binary-encounter-Bethe (BEB) theory on G0W0 levels//ωB97X-D3(BJ) gives gaseous Hf(NH2)2(NMe2) (name: diamido(dimethylamido)hafnium) (remark: not checked against measurements) a 50 eV total electron ionisation (EI) cross-section of 19.8 Å², a 70 eV total electron ionisation (EI) cross-section of 20.5 Å², a 100 eV total electron ionisation (EI) cross-section of 19.7 Å², a 200 eV total electron ionisation (EI) cross-section of 15.5 Å², a 500 eV total electron ionisation (EI) cross-section of 9.02 Å² and a 1000 eV total electron ionisation (EI) cross-section of 5.45 Å².